- Sr2Mg3GaSn4 (P-4m2): r²SCAN DOS at the Fermi level (SOC included) 0.23 per eV per atom
- CuFe2(P2O7)2 (P2_1/c): r2SCAN+U mean Bader effective charge Q_B of Cu 1.27 e, mean Bader effective charge Q_B of Fe 2.09 e, mean Bader effective charge Q_B of P 3.90 e, mean Bader effective charge Q_B of O -1.50 e
- BaRuO4F (P-1): r²SCAN absolute value of the nuclear quadrupole coupling constant of ruthenium 105 MHz, position of the highest-frequency peak in the ruthenium NQR spectrum 31.1 MHz, EFG V_zz (F) -1.09 ×10²¹ V/m², EFG asymmetry (F) 0.15
- CeUPu2N4 (P2/m): r²SCAN net magnetization 1.19 μB/atom
- Ti6RhAl2 (P-62m): r²SCAN average volume of titanium atoms by Bader partitioning 13.3 Å^3, average volume of rhodium atoms by Bader partitioning 24.4 Å^3, average volume of aluminum atoms by Bader partitioning 23.0 Å^3
- Cu5ZnGe (Cmmm): r²SCAN Im ε_inter at ħω = 0.5 eV 73, Im ε_inter at ħω = 0.75 eV 60, Im ε_inter at ħω = 1 eV 44, Im ε_inter at ħω = 1.25 eV 25, Im ε_inter at ħω = 1.5 eV 19, Im ε_inter at ħω = 2 eV 9.8
- Nb4C3P (P63/mmc): r²SCAN L* (CIELAB colour) 83, CIE 1976 a* coordinate -1, yellowness (b*) 10, chroma C* 10
- LuNiGa4 (Cmcm): r²SCAN worst-axis ρ_0λ 26.7 ×10⁻¹⁶ Ω m²
- Tl2MnPuCl8 (P-1): r2SCAN+U net magnetization 0.75 μB/atom
- Sr2SnAsP (P2_1/m): r2SCAN+rVV10 energy separation between the two highest valence bands 0.51 eV
- K(O2)4 (P1): r²SCAN formation energy -0.32 eV atom⁻¹
- Mg2GaTaN4 (Pmn21): r²SCAN compression modulus 149 GPa
- Fe2PdPt (P4/mmm): r²SCAN DOS at the Fermi level (SOC included) 0.63 per eV per atom
- La4Te7 (P-42m): r2SCAN+rVV10 compression modulus 54 GPa
- MgGaGe (R-3m): r²SCAN Im ε_inter at ħω = 0.5 eV 7.7, Im ε_inter at ħω = 0.75 eV 19, Im ε_inter at ħω = 1 eV 25, Im ε_inter at ħω = 1.25 eV 49, Im ε_inter at ħω = 1.5 eV 38, Im ε_inter at ħω = 2 eV 30
- Ba2CaRe2N6 (C2/m): r2SCAN shifted to the HSE06 gap static refractive index n(0) 2.31, high-frequency relative permittivity 5.32, 589 nm refractive index 2.42, static electronic birefringence 0.291, birefringence at 589 nm 0.319, reciprocal dispersive power 14
- KCaLaCl6 (P-31c): r2SCAN+rVV10 conduction-band density-of-states effective mass 44 m₀, N_c at 300 K 7.4e+21 per cm³, energy separation to the next conduction band 0.00 eV, effective mass of holes 5.6 m₀, valence-band density-of-states effective mass 10 m₀, effective density of states at the valence band edge at 300 K 8.5e+20 per cm³
- Mg13Co (C2/m): r²SCAN formation energy 0.05 eV atom⁻¹
- La4Pt2Au5 (P2/m): r²SCAN mean atomic volume 24.7 A^3/atom
- 4Ha-NbSe2: r2SCAN+rVV10 average volume of niobium atoms by Bader partitioning 13.9 Å^3, average volume of selenium atoms by Bader partitioning 26.6 Å^3
- UCoB4 (Pbam): r²SCAN mean Bader effective charge Q_B of U 1.71 e, mean Bader effective charge Q_B of Co 0.34 e, mean Bader effective charge Q_B of B -0.51 e
- C8H9F8N4NiSb (P4/nmm): r2SCAN+rVV10 size of the spin moment per nickel atom with spin-orbit interaction included 1.66 Bohr magnetons
- CaPd2Al (Pmmn): r²SCAN R(450 nm) 48 %, R(550 nm) 61 %, R(633 nm) 70 %, R(650 nm) 72 %
- CaP6N12H4 (Cmce): r²SCAN elastic modulus c44 63.9 GPa, elastic modulus c55 60.6 GPa, elastic modulus c66 94.4 GPa